| compound | symmetry | case | method | remark | result | experiment |
|---|---|---|---|---|---|---|
| W6MgO12 | #148 | temperature: 300 | r²SCAN | - | lattice thermal conductivity in its best direction at 300 K by the Boltzmann equation in r2SCAN 14.11 W/(m K); mean lattice thermal conductivity with one isotope of each element at 300 K by the Boltzmann equation in r2SCAN 13.79 W/(m K); share of the heat-carrying phonons' scattering that is by four-phonon collisions at 300 K by the Boltzmann equation in r2SCAN 2.1 %; free path beyond which half of the heat is carried at 300 K by the Boltzmann equation in r2SCAN 163.2 nm; lattice thermal conductivity along a at 300 K by the Boltzmann equation in r2SCAN 14.11 W/(m K); lattice thermal conductivity along b at 300 K by the Boltzmann equation in r2SCAN 14.11 W/(m K) | - |
| InBiSe | #62 | temperature: 300 | r2SCAN+rVV10 | - | lattice thermal conductivity in its best direction at 300 K by the Boltzmann equation in r2SCAN 5.35 W/(m K); mean lattice thermal conductivity with one isotope of each element at 300 K by the Boltzmann equation in r2SCAN 3.14 W/(m K); share of the heat-carrying phonons' scattering that is by four-phonon collisions at 300 K by the Boltzmann equation in r2SCAN 10.2 %; free path beyond which half of the heat is carried at 300 K by the Boltzmann equation in r2SCAN 65.0 nm; lattice thermal conductivity along a at 300 K by the Boltzmann equation in r2SCAN 2.48 W/(m K); lattice thermal conductivity along b at 300 K by the Boltzmann equation in r2SCAN 5.35 W/(m K) | - |
| RbTlAl2O4 | Pmn21 | - | r²SCAN | - | lattice thermal conductivity in its best direction at 300 K by the Boltzmann equation in r2SCAN 2.68 W/(m K) | - |
| GaCu2BSe4 | #82 | temperature: 300 | r²SCAN | - | lattice thermal conductivity in its best direction at 300 K by the Boltzmann equation in r2SCAN 5.94 W/(m K); mean lattice thermal conductivity with one isotope of each element at 300 K by the Boltzmann equation in r2SCAN 5.58 W/(m K); share of the heat-carrying phonons' scattering that is by four-phonon collisions at 300 K by the Boltzmann equation in r2SCAN 8.5 %; free path beyond which half of the heat is carried at 300 K by the Boltzmann equation in r2SCAN 120.5 nm; lattice thermal conductivity along a at 300 K by the Boltzmann equation in r2SCAN 5.25 W/(m K); lattice thermal conductivity along b at 300 K by the Boltzmann equation in r2SCAN 5.25 W/(m K) | - |
| GaAg2Rb3S4 | #14 | - | r2SCAN+rVV10 | - | lattice thermal conductivity in its best direction at 300 K by the Boltzmann equation in r2SCAN 0.49 W/(m K) | - |
| V2Ta2Mg2O9 | #165 | temperature: 300 | r²SCAN | without scattering by spins | lattice thermal conductivity in its best direction at 300 K by the Boltzmann equation in r2SCAN 7.35 W/(m K); mean lattice thermal conductivity with one isotope of each element at 300 K by the Boltzmann equation in r2SCAN 7.31 W/(m K); lattice thermal conductivity along a at 300 K by the Boltzmann equation in r2SCAN 7.19 W/(m K); lattice thermal conductivity along b at 300 K by the Boltzmann equation in r2SCAN 7.19 W/(m K); lattice thermal conductivity along c at 300 K by the Boltzmann equation in r2SCAN 7.35 W/(m K) | - |
| ZnBe15O16 | P3m1 | temperature: 300 | r²SCAN | - | lattice thermal conductivity in its best direction at 300 K by the Boltzmann equation in r2SCAN 64.89 W/(m K); mean lattice thermal conductivity with one isotope of each element at 300 K by the Boltzmann equation in r2SCAN 62.40 W/(m K); share of the heat-carrying phonons' scattering that is by four-phonon collisions at 300 K by the Boltzmann equation in r2SCAN 3.4 %; free path beyond which half of the heat is carried at 300 K by the Boltzmann equation in r2SCAN 57.0 nm; lattice thermal conductivity along a at 300 K by the Boltzmann equation in r2SCAN 64.89 W/(m K); lattice thermal conductivity along b at 300 K by the Boltzmann equation in r2SCAN 64.89 W/(m K) | - |
| ZnSb2 | P41212 | temperature: 300 | r²SCAN | - | lattice thermal conductivity in its best direction at 300 K by the Boltzmann equation in r2SCAN 7.07 W/(m K); mean lattice thermal conductivity with one isotope of each element at 300 K by the Boltzmann equation in r2SCAN 6.50 W/(m K); share of the heat-carrying phonons' scattering that is by four-phonon collisions at 300 K by the Boltzmann equation in r2SCAN 8.5 %; free path beyond which half of the heat is carried at 300 K by the Boltzmann equation in r2SCAN 188.8 nm; lattice thermal conductivity along a at 300 K by the Boltzmann equation in r2SCAN 7.07 W/(m K); lattice thermal conductivity along b at 300 K by the Boltzmann equation in r2SCAN 7.07 W/(m K) | - |
| Ta2MgSe4 | #58 | temperature: 300 | r²SCAN | - | lattice thermal conductivity in its best direction at 300 K by the Boltzmann equation in r2SCAN 11.96 W/(m K); mean lattice thermal conductivity with one isotope of each element at 300 K by the Boltzmann equation in r2SCAN 8.71 W/(m K); share of the heat-carrying phonons' scattering that is by four-phonon collisions at 300 K by the Boltzmann equation in r2SCAN 3.1 %; free path beyond which half of the heat is carried at 300 K by the Boltzmann equation in r2SCAN 45.7 nm; lattice thermal conductivity along a at 300 K by the Boltzmann equation in r2SCAN 3.09 W/(m K); lattice thermal conductivity along b at 300 K by the Boltzmann equation in r2SCAN 10.44 W/(m K) | - |
| Co3FeW2Ti2CaNaAs6 | #6 | temperature: 300 | r²SCAN | - | lattice thermal conductivity in its best direction at 300 K by the Boltzmann equation in r2SCAN 11.35 W/(m K); mean lattice thermal conductivity with one isotope of each element at 300 K by the Boltzmann equation in r2SCAN 8.13 W/(m K); share of the heat-carrying phonons' scattering that is by four-phonon collisions at 300 K by the Boltzmann equation in r2SCAN 3.7 %; free path beyond which half of the heat is carried at 300 K by the Boltzmann equation in r2SCAN 38.5 nm; lattice thermal conductivity along a at 300 K by the Boltzmann equation in r2SCAN 10.44 W/(m K); lattice thermal conductivity along b at 300 K by the Boltzmann equation in r2SCAN 11.35 W/(m K) | - |
| CoNaGe2O6 | #8 | temperature: 300 | r²SCAN | - | lattice thermal conductivity in its best direction at 300 K by the Boltzmann equation in r2SCAN 17.23 W/(m K); mean lattice thermal conductivity with one isotope of each element at 300 K by the Boltzmann equation in r2SCAN 11.51 W/(m K); share of the heat-carrying phonons' scattering that is by four-phonon collisions at 300 K by the Boltzmann equation in r2SCAN 12.4 %; free path beyond which half of the heat is carried at 300 K by the Boltzmann equation in r2SCAN 23.2 nm; lattice thermal conductivity along a at 300 K by the Boltzmann equation in r2SCAN 17.22 W/(m K); lattice thermal conductivity along b at 300 K by the Boltzmann equation in r2SCAN 15.41 W/(m K) | - |
| CdSb2 | #14 | - | r2SCAN+rVV10 | - | lattice thermal conductivity in its best direction at 300 K by the Boltzmann equation in r2SCAN 3.23 W/(m K) | - |
| Sn3RbSb3 | #62 | temperature: 300 | r²SCAN | - | lattice thermal conductivity in its best direction at 300 K by the Boltzmann equation in r2SCAN 1.71 W/(m K); mean lattice thermal conductivity with one isotope of each element at 300 K by the Boltzmann equation in r2SCAN 0.80 W/(m K); share of the heat-carrying phonons' scattering that is by four-phonon collisions at 300 K by the Boltzmann equation in r2SCAN 16.9 %; free path beyond which half of the heat is carried at 300 K by the Boltzmann equation in r2SCAN 11.8 nm; lattice thermal conductivity along a at 300 K by the Boltzmann equation in r2SCAN 0.44 W/(m K); lattice thermal conductivity along b at 300 K by the Boltzmann equation in r2SCAN 1.71 W/(m K) | - |
| InK5Se4 | #14 | - | r2SCAN+rVV10 | - | lattice thermal conductivity in its best direction at 300 K by the Boltzmann equation in r2SCAN 0.45 W/(m K) | - |
| IrRu3LaSb12 | #148 | temperature: 300 | r²SCAN | - | lattice thermal conductivity in its best direction at 300 K by the Boltzmann equation in r2SCAN 2.33 W/(m K); mean lattice thermal conductivity with one isotope of each element at 300 K by the Boltzmann equation in r2SCAN 2.08 W/(m K); share of the heat-carrying phonons' scattering that is by four-phonon collisions at 300 K by the Boltzmann equation in r2SCAN 14.0 %; free path beyond which half of the heat is carried at 300 K by the Boltzmann equation in r2SCAN 11.4 nm; lattice thermal conductivity along a at 300 K by the Boltzmann equation in r2SCAN 1.89 W/(m K); lattice thermal conductivity along b at 300 K by the Boltzmann equation in r2SCAN 1.89 W/(m K) | - |
| SrThAsP | I41md | temperature: 300, grain: 50 | r2SCAN+rVV10 | - | lattice thermal conductivity in its best direction at 300 K by the Boltzmann equation in r2SCAN 8.81 W/(m K); mean lattice thermal conductivity with one isotope of each element at 300 K by the Boltzmann equation in r2SCAN 7.58 W/(m K); share of the heat-carrying phonons' scattering that is by four-phonon collisions at 300 K by the Boltzmann equation in r2SCAN 7.1 %; free path beyond which half of the heat is carried at 300 K by the Boltzmann equation in r2SCAN 52.1 nm; lattice thermal conductivity along a at 300 K by the Boltzmann equation in r2SCAN 8.81 W/(m K); lattice thermal conductivity along b at 300 K by the Boltzmann equation in r2SCAN 8.81 W/(m K) | - |
| Ga3ScHO5 | #12 | temperature: 300 | r²SCAN | - | lattice thermal conductivity in its best direction at 300 K by the Boltzmann equation in r2SCAN 23.21 W/(m K); mean lattice thermal conductivity with one isotope of each element at 300 K by the Boltzmann equation in r2SCAN 12.29 W/(m K); share of the heat-carrying phonons' scattering that is by four-phonon collisions at 300 K by the Boltzmann equation in r2SCAN 9.2 %; free path beyond which half of the heat is carried at 300 K by the Boltzmann equation in r2SCAN 49.3 nm; lattice thermal conductivity along a at 300 K by the Boltzmann equation in r2SCAN 5.68 W/(m K); lattice thermal conductivity along b at 300 K by the Boltzmann equation in r2SCAN 23.21 W/(m K) | - |
| InGa2P3 | Imm2 | temperature: 300 | r2SCAN+rVV10 | - | lattice thermal conductivity in its best direction at 300 K by the Boltzmann equation in r2SCAN 55.17 W/(m K); mean lattice thermal conductivity with one isotope of each element at 300 K by the Boltzmann equation in r2SCAN 51.32 W/(m K); share of the heat-carrying phonons' scattering that is by four-phonon collisions at 300 K by the Boltzmann equation in r2SCAN 18.2 %; free path beyond which half of the heat is carried at 300 K by the Boltzmann equation in r2SCAN 487.3 nm; lattice thermal conductivity along a at 300 K by the Boltzmann equation in r2SCAN 55.17 W/(m K); lattice thermal conductivity along b at 300 K by the Boltzmann equation in r2SCAN 45.75 W/(m K) | - |
| GeIr2Te3 | #4 | temperature: 300 | r2SCAN+rVV10 | without scattering by electrons | lattice thermal conductivity in its best direction at 300 K by the Boltzmann equation in r2SCAN 16.05 W/(m K); mean lattice thermal conductivity with one isotope of each element at 300 K by the Boltzmann equation in r2SCAN 15.84 W/(m K); lattice thermal conductivity along a at 300 K by the Boltzmann equation in r2SCAN 15.23 W/(m K); lattice thermal conductivity along b at 300 K by the Boltzmann equation in r2SCAN 15.65 W/(m K); lattice thermal conductivity along c at 300 K by the Boltzmann equation in r2SCAN 14.83 W/(m K) | - |
| Mg2B2O5 | #2 | - | r²SCAN | - | lattice thermal conductivity in its best direction at 300 K by the Boltzmann equation in r2SCAN 13.31 W/(m K) | - |
| Ge3P5 | C2/m | temperature: 300 | r²SCAN | - | lattice thermal conductivity in its best direction at 300 K by the Boltzmann equation in r2SCAN 47.17 W/(m K); mean lattice thermal conductivity with one isotope of each element at 300 K by the Boltzmann equation in r2SCAN 22.71 W/(m K); share of the heat-carrying phonons' scattering that is by four-phonon collisions at 300 K by the Boltzmann equation in r2SCAN 10.2 %; free path beyond which half of the heat is carried at 300 K by the Boltzmann equation in r2SCAN 106.4 nm; lattice thermal conductivity along a at 300 K by the Boltzmann equation in r2SCAN 8.35 W/(m K); lattice thermal conductivity along b at 300 K by the Boltzmann equation in r2SCAN 47.17 W/(m K) | - |
| BaSrGe | Pnma | temperature: 300 | r²SCAN | - | lattice thermal conductivity in its best direction at 300 K by the Boltzmann equation in r2SCAN 1.07 W/(m K); mean lattice thermal conductivity with one isotope of each element at 300 K by the Boltzmann equation in r2SCAN 0.99 W/(m K); share of the heat-carrying phonons' scattering that is by four-phonon collisions at 300 K by the Boltzmann equation in r2SCAN 12.4 %; free path beyond which half of the heat is carried at 300 K by the Boltzmann equation in r2SCAN 9.3 nm; lattice thermal conductivity along a at 300 K by the Boltzmann equation in r2SCAN 0.84 W/(m K); lattice thermal conductivity along b at 300 K by the Boltzmann equation in r2SCAN 1.07 W/(m K) | - |
| BeZn2Te3 | #36 | temperature: 300 | r²SCAN | - | lattice thermal conductivity in its best direction at 300 K by the Boltzmann equation in r2SCAN 14.16 W/(m K); mean lattice thermal conductivity with one isotope of each element at 300 K by the Boltzmann equation in r2SCAN 14.29 W/(m K); share of the heat-carrying phonons' scattering that is by four-phonon collisions at 300 K by the Boltzmann equation in r2SCAN 10.9 %; free path beyond which half of the heat is carried at 300 K by the Boltzmann equation in r2SCAN 446.0 nm; lattice thermal conductivity along a at 300 K by the Boltzmann equation in r2SCAN 13.63 W/(m K); lattice thermal conductivity along b at 300 K by the Boltzmann equation in r2SCAN 13.45 W/(m K) | - |
| c-BN | - | temperature: 300 | r²SCAN | - | lattice thermal conductivity in its best direction at 300 K by the Boltzmann equation in r2SCAN 849.73 W/(m K); mean lattice thermal conductivity with one isotope of each element at 300 K by the Boltzmann equation in r2SCAN 1879.70 W/(m K); share of the heat-carrying phonons' scattering that is by four-phonon collisions at 300 K by the Boltzmann equation in r2SCAN 0.6 %; free path beyond which half of the heat is carried at 300 K by the Boltzmann equation in r2SCAN 316.5 nm; lattice thermal conductivity along a at 300 K by the Boltzmann equation in r2SCAN 849.73 W/(m K); lattice thermal conductivity along b at 300 K by the Boltzmann equation in r2SCAN 849.73 W/(m K) | thermal conductivity 7.4 W/(cm K), or 740 W/(m K) (zincblende) |